InGa2AlSe4 (P3m1, #156) (-2% equibiaxial strain in (0001)) was studied in PBE+D3(BJ), where its average volume per atom equals 24.9 Å^3/atom.